DFT results

## clean TiN(100) surface, reaction InMe3 → InMe2* + Me* (InMe3 = trimethylindium), 1.16 nm² supercell
r²SCAN+rVV10 results
remark: not checked against measurements
reaction energy before product desorption, relative to the separated reactants, with the surface annealed: -1.25 eV

## polar o-phase (Pca21) Hf0.5Zr0.5O2 (001) layer between two grounded Rh (001) contacts, 8 cation planes in the ordered alloy film, lattice mismatch taken up by straining the fcc rhodium, sharp-interface monodomain model, polarization relative to the cubic fluorite parent
PBEsol on r²SCAN+rVV10 geometries results
remark: the same calculation in r2SCAN+rVV10 missed its lab check; the electrode is strained by up to 6.2%; an electrode reconstructed; includes any change in the interface's bonding
change in electron barrier height on polarisation reversal (pointing away from the electrode minus towards it): -0.37 eV

## Ruddlesden-Popper phase Ca3Zr2O7, unstressed polar Cmc2₁ phase, ideal Ruddlesden-Popper axes with a ≤ b
PBEsol on r²SCAN+rVV10 geometries results
remark: not checked against measurements
mean Z*_aa(Ca): 2.36 e
avg. Ca Born effective charge (BEC, bb component): 2.36 e
mean Z*_cc(Ca): 2.48 e
mean Z*_aa(Zr): 5.74 e
avg. Zr Born effective charge (BEC, bb component): 5.74 e
mean Z*_cc(Zr): 5.21 e

## GaN(0001), with OH on three in four of the top Ga atoms and H2O on the rest, after replacing 8.6 OH per nm² by F, 1.05 nm² cell
r²SCAN+rVV10 results
remark: from a provisional projection; the polar slab has an unscreened field; the starting surface has a lower form
mean ICOHP of the intact Ga–N back bonds before modification, for surface Ga bonded to 1 F of the added atoms: -5.71 eV
post-modification mean ICOHP of surviving back bonds to N at surface Ga bonded to 1 added F: -5.65 eV

## amorphous InGaZnO4 (cooled at 3 K/ps), O atom (neighbours Ga at 1.80 Å (which has 4 O), Zn at 1.92 Å (4 O), In at 2.09 Å (6 O)), defect-free, quenched sample 2, 1 eV broadening, energy scale calibrated to ZnO's measured peak
LAK with a full core hole on r²SCAN geometries results
remark: not checked against measurements; a learned potential made the glass
maximum cross-section σ_max of the 1st of 4 O K-edge absorption peaks: 0.89 Mb
oxygen K-edge photoabsorption cross section at peak 2 of 4: 0.83 Mb
O K-edge XANES peak cross-section (peak 3 of 4): 0.91 Mb
peak absorption cross section σ_peak at the oxygen K edge (4th peak out of 4): 0.43 Mb

## initially clean Ge(100)-p(2×2) with buckled dimers after adsorption of 9.4 N atoms per nm², 1.28 nm² surface cell
r²SCAN+rVV10 results
remark: a rebuilt layer, which a real surface needn't reach
average Bader charge, before surface modification, on surface Ge atoms that receive 3 added N: 0.01 e
mean QTAIM (Bader) atomic charge of surface Ge in the modified surface, 3 added N attached: 1.55 e
⟨d(Ge–Ge)⟩ of the intact back bonds before modification for surface Ge bonded to 3 of the added N atoms: 2.480 Å
avg. Ge-Ge back bond length, modified surface, intact bonds, surface Ge with 3 added N: 2.450 Å

## AlCpI2 adsorbed on Al-terminated Al3Ta(110)
RPBE//rev-vdW-DF2 results
remark: the same calculation in rev-vdW-DF2 missed its lab check on binding energies
Gibbs free energy change on adsorption (harmonic) at 200 °C and 10 Pa: 0.26 eV
Gibbs free energy change on adsorption (harmonic) at 300 °C and 10 Pa: 0.54 eV
Gibbs free energy change on adsorption (harmonic) at 400 °C and 10 Pa: 0.82 eV

## freestanding HfO2 thin film with (111) surfaces and 5 cation layers derived from the cubic P-43m structure, 2 F in place of one O, substitution density 2 per 44 Å² on each surface
r²SCAN+rVV10 results
remark: not checked against measurements
ΔE_bulk of the parent phase relative to the m-phase (P21/c): 152.1 meV per cation

## HfO2:Nd (12.5 cat%) in the monoclinic P21/c phase with compensating V_O on 3.12% of sites, relaxed lattice parameters and positions (zero stress), one Hf28Nd4O62 SQS, no configurational averaging
DFT (PBEsol) results
remark: not checked against measurements; the polar phase is strongly distorted
energy relative to the polar orthorhombic Pca2_1 phase: -24.3 meV per formula unit

## amorphous SiO2 with 4.1 OH per nm², band of the Si-C stretch of CH2 bonded to C and Si (mixed with the skeletal bend at Si bonded to C, two Cl and O; one mode per cell) at the reacting site after the step O-H* + Si(nPr)Cl3 → O-Si(nPr)Cl2* + HCl, 1.5 nm² cell
rev-vdW-DF2 results
remark: one small patch, and a learned potential made the glass; the product may have lower forms
⟨d⟩ of the stretching bonds: 1.851 Å

## the gas-phase dissociative electron attachment e⁻ + SiMe2(vinyl) → SiMe2 + C2H3⁻
B2GP-PLYP-D3(BJ)//ωB97X-D3(BJ) results
remark: not checked against measurements
thermodynamic threshold (T = 0 K): 2.56 eV

## CHCHCCHCH* → CHCHCCHC* + H* on Ni(111)
harmonic transition-state theory on r²SCAN+rVV10//rev-vdW-DF2 results
remark: the same calculation in rev-vdW-DF2 missed its lab check on barriers
base-10 logarithm of the forward reaction rate constant in s⁻¹ at 200 °C: 6.3
base-10 logarithm of the forward reaction rate constant in s⁻¹ at 300 °C: 7.5
base-10 logarithm of the forward reaction rate constant in s⁻¹ at 400 °C: 8.4
lg(k_rev/s⁻¹) at 300 °C, site-normalised, unit coverages: 8.1

## the reaction SiCl2I* → SiCl2* + I* on Ni-terminated δ-Ni2Si(100) (axes b < a < c)
optB88-vdW//rev-vdW-DF2 results
remark: the same calculation in rev-vdW-DF2 missed its lab check; a bond is so stretched that an adsorbate may be little more than its pieces
activation energy from the adsorbed reactant: 0.29 eV

## T-phase (P42/nmc) ZrO2 (100) film with 8 layers of metal ions and vacuum on both sides, orientation given for a 3.6 × 3.6 × 5.2 Å bulk cell, each surface carrying 2 adsorbed H2O per 37 Å²
r²SCAN+rVV10 results
remark: not checked against measurements
average surface M–O_3c bond length: 2.11 Å
mean Bader charge q_B of μ_3-O at the surface: -1.31 e
mean d(M–OH) for surface OH bonded to 1 cation: 2.10 Å
average Bader charge on surface OH species coordinated to 1 metal atom: -0.71 e
mean metal–ligand bond length of surface OH species attached to 2 metal centres: 2.25 Å
average net charge from Bader analysis of surface OH attached to 2 metal centers: -0.71 e

## polar orthorhombic (Pca21) Hf0.5Zr0.5O2 with Sn on 6.25% of the cation sites, (001) film at 0% biaxial strain, one quasi-random Hf15Zr15Sn2O64 cell, single domain, axis 1 the long one and 3 along the polarization as counted from fluorite
DFT (PBEsol) results
remark: not checked against measurements
33 component of the piezoelectric stress tensor e: -1.69 C/m²
31 component of the piezoelectric stress tensor e: -2.05 C/m²
32 component of the piezoelectric stress tensor e: -1.72 C/m²
15 component of the piezoelectric stress tensor e: -0.32 C/m²
24 component of the piezoelectric stress tensor e: 0.63 C/m²

## pristine W(110), tetrakis(dimethylamido)hafnium adsorbed on a full inhibitor layer of (dimethylamino)trimethylsilane (bound by SiMe3(NMe2) → SiC5H14N* + ½ H2; 2.0 per nm²), 1.48 nm² supercell
rev-vdW-DF2//r²SCAN+rVV10 results
remark: not checked against measurements
energy change on adsorption of the intact molecule (negative if bound): -0.57 eV

## Al(C2H5)F* on Al/Co-terminated CoAl(110)
rev-vdW-DF2 results
Al-F bond length of the adsorbed species: 1.82 Å

## bare NiAl(110), Cl atom (bonded to B) of intact adsorbed BCl3, coverage 1.08 per nm²
RPBE ΔSCF on r²SCAN+rVV10 geometries results
remark: its lab check passed, but had no case like this
Cl 2p3/2 core-electron binding energy (CEBE) from E_F on a scale anchored to one measured line: 198.85 eV

## polar orthorhombic Hf0.25Zr0.75O2 (S.G. 29, Pca21), 4.69% O site vacancies, uncompensated, stress-free, single Zr24Hf8O61 special quasirandom structure, collective polarization reversal through the Pbcm intermediate with oxygen crossing the cation planes
DFT (r2SCAN) results
remark: the same calculation in r2SCAN+rVV10 missed its lab check; real films switch at far lower fields
forward intrinsic coercive field (maximum-slope estimate from the switching path): 13.8 MV/cm
E_c (intrinsic, max. path slope, backward): 13.5 MV/cm

## HfN (Fm-3m), H migration by the interstitial mechanism, no tunneling
r²SCAN + harmonic transition-state theory results
remark: not checked against measurements
log10 of the diffusion coefficient in m²/s at 100 °C: -25.6
log10 of the diffusion coefficient in m²/s at 400 °C: -16.8
log10 of the diffusion coefficient in m²/s at 800 °C: -12.7
effective activation energy of diffusivity, −k_B d(ln D)/d(1/T), at 400 °C: 1.47 eV
log₁₀ of the diffusivity prefactor in m²/s at 400 °C: -5.8

## Ru vacancy at the Al-terminated Ru2Al3(001) surface (Os2Al3 structure), unreconstructed surface, lowest-energy termination
RPBE results
remark: the same calculation in r2SCAN missed its lab check on pure metals' adatoms; uses lower magnetic states in which it wasn't relaxed
E_m: 2.82 eV
Q (E_f + E_m) for the stoichiometric crystal at 300 °C: 4.20 eV

## Si(111), with one CH3 on each top Si atom, surface C atom (bonded to 3 H, and to B of the adsorbate; 2.7 Å above the adsorbate-free surface's top heavy atom) beside reacted BF3 (split into CH3BF2 (with CH3 from the slab, with no bond to the surface) and F (on Si)), coverage 0.87 per nm²
HSE06 ΔSCF on r²SCAN+rVV10 geometries results
remark: its lab check passed, but had no case like this; other products may be lower
C 1s XPS binding energy referred to the vacuum level of the surface before adsorption and calibrated to a single measured peak: 289.34 eV

## Ru (ruthenium) (P6_3/mmc, #194), Ag impurity
PBEsol on r²SCAN geometries results
remark: the same calculation in r2SCAN missed its lab check on differences between solutes
equilibrium vacancy-mechanism diffusion activation energy Q, measured from its lowest-energy site: 5.01 eV

## zinc-blende AlAs (F-43m), C on As's site, charge -1
DFT (r2SCAN) results
mean QTAIM charge q(Al) of 4 atoms 2.0 Å from the centre of the defect: 2.06 e
mean QTAIM charge q(As) of 11 atoms 3.9 Å from the centre of the defect: -1.98 e

## the reaction MoOCl4* → MoOCl3* + Cl* on Mo(110) precovered with 8.0 Cl per nm², 1.12 nm² cell
harmonic transition-state theory on RPBE//rev-vdW-DF2 results
remark: the layer rearranges into a higher form than its reference, and a lower one may exist; an adsorbed state may be short-lived; only an estimate, as no saddle converged; may be too fast, as any rise to the separated fragments isn't counted; the reactant is unbound in this method, so this means little
base-10 logarithm of the forward reaction rate constant in s⁻¹ at 200 °C: 13.0
base-10 logarithm of the forward reaction rate constant in s⁻¹ at 300 °C: 13.1
base-10 logarithm of the forward reaction rate constant in s⁻¹ at 400 °C: 13.1

## In–P bond cleavage in InCl2(H2O)-PH2 (a cluster model of InP) by HBr in aqueous solution, microsolvated by 3 additional H2O, c(preassociated etchant) = 1 mol/L, entering ligand first adds to the metal center
ωB97M-V/C-PCM//B3LYP-D4 results
remark: this method missed its lab check; includes the metal's uptake of water; the metal may hold too few waters
relative Gibbs energy of the pre-reactive complex (25 °C, separated reactants as zero): 13.9 kJ mol⁻¹
Gibbs free energy change at 25 °C from the separated reactants to transition state 1 (In-Br bond-forming step): 17.9 kJ mol⁻¹
relative Gibbs energy of intermediate 1 (bond intact, new group other than H2O on the metal center, 25 °C, separated reactants = 0): -14.7 kJ mol⁻¹
relative Gibbs energy of TS2 (hydrogen transfer, 25 °C, separated reactants as zero): 27.9 kJ mol⁻¹
ΔG(IM2) relative to isolated reactants (bond unbroken, new metal-bound group other than H₂O, T = 25 °C): -43.5 kJ mol⁻¹
G_rel of the 3rd TS (In-P bond-breaking step, T = 25 °C, zero at isolated reactants): -31.0 kJ mol⁻¹

## cyclo[CCCHCHCHCH] adsorbed on Mo/N-terminated β-Mo2N(001)
optB88-vdW//rev-vdW-DF2 results
remark: the same calculation in rev-vdW-DF2 missed its lab check
E_form using CH4 gas and H2 gas as references: 5.10 eV

## an adlayer of C6H6 on Mo/Si-terminated tetragonal MoSi2(110), 1.25 nm² cell
rev-vdW-DF2 results
WF at 3.2 per nm²: 3.44 eV
Bader net charge per adsorbed species (mean) at 3.2/nm²: -0.06 e

## Ta(NMe2)5 adsorbed on bare C54-TiSi2(001), coverage 0.64 per nm², reacted: split into TaC8H24N4 (on Si and Ti) and C2H6N (on Ti), 1 Ta-N bond opened
optB88-vdW results
remark: not checked against measurements; the thin slab distorts; the surface is metastable, as it has a lower form; other products may be lower
reactive adsorption energy from the gas (negative if exothermic): -3.59 eV

## gas-phase dissociative electron attachment e⁻ + SbH2(tBu) → SbH(tBu) + H⁻
PBE0-D3(BJ)//ωB97X-D3(BJ) results
remark: not checked against measurements
thermodynamic threshold (T = 0 K): 2.14 eV

## structure with 7 atomic layers of bcc molybdenum (110) sandwiched between fcc copper (111) leads, bottom-to-top order, 10:8:10 commensurate interface supercell (surface cells per layer), max. strain 1.1%, layer-to-layer twist of close-packed rows 6°, then 6°, top and bottom electrodes aligned
DFT (r2SCAN) results
remark: an idealized interface
σ_Bader(Cu, bottom): -2.2 e/nm²
Bader charge transfer per unit area, Mo (positive when the Mo donates electrons): 4.5 e/nm²
Bader charge per area on the upper Cu (positive = electron loss): -2.2 e/nm²

## gaseous SnH3(NEt2), name: (diethylamido)trihydridotin
binary-encounter-Bethe (BEB) theory on Hartree-Fock orbitals with an ωB97M-V threshold results
remark: not checked against measurements
electron-impact TICS at 8 eV: 0.0270 Å²
electron-impact TICS at 10 eV: 0.433 Å²
electron-impact TICS at 12 eV: 0.834 Å²
electron-impact TICS at 15 eV: 2.59 Å²
electron-impact TICS at 20 eV: 6.63 Å²
electron-impact TICS at 30 eV: 12.5 Å²